Calculated properties

Calculations on HgBiSbF8 (Cm) with HSE06 (remark: doubtful: it includes the strain energy of another functional's geometry) yield a HgBi2F8–HgSb2F8 mixing energy (C2/m endmembers as reference) of 6.920 meV/atom.